PBEsol on HSE06 geometries predicts that a Vac_Zn-W_In pair in indium gallium zinc oxide in P2/m, monoclinic (Ga and Zn ordered in rows, charge 0, spin 1/2, on the In site with 6 O at a mean 2.19 Å, about C1 symmetry, nucleus: In with 6 O at 2.15 to 2.22 Å, 3.32 Å from the atom with the most spin) (remark: sensitive to the k-mesh) has an indium-115 quadrupole coupling constant eQV_zz/h of 158 MHz and a local spin population from Voronoi analysis of 0.010 electrons.